| Crystal | System | Functional | Remark | Bader charge of the reacting Si atom at the transition state [e] | Bader charge of the reacting O atom at the transition state [e] | Bader charge of the reacting F atom at the transition state [e] | Bader charge of the reacting N atom at the transition state [e] |
|---|---|---|---|---|---|---|---|
| α-quartz SiO$_2$(10-10) at 7.6 vicinal silanol groups/nm² | etch step (*O)3Si(OH) + HF(g) + NH3(g) → (*O)3SiF + H2O(g) + NH3(g) (HF replacing OH, with NH3 as the proton's relay), 1.31 nm² cell | r2SCAN+rVV10 | the saddle covers only a later part of the step; charges from the smooth valence density | 3.27 | -1.36 | -0.86 | -1.26 |